Calculated properties

r2SCAN+rVV10 run on an SnS-type monolayer of SnSiSSe (Si and Se above, Sn and S below), relaxed from a polar start (remark: not checked against measurements; another form is lower than the polar one) finished: valence band maximum relative to the vacuum above (at 0.82 of the way from Γ to X) = -5.378 eV, conduction band minimum relative to the vacuum above (at 0.12 of the way from Y to S) = -4.275 eV
rev-vdW-DF2 run on bilayer of α-In2Se3-type Al2Te3 (fourfold side down) on α-In2Se3-type Al2Te3 (fourfold side up) in AcBbA CbBaC stacking, atomic planes listed from the bottom, A/B/C for anions and a/b/c for cations (remark: not checked against measurements) finished: valence band maximum relative to the vacuum above = -5.700 eV, conduction band minimum relative to the vacuum above = -4.945 eV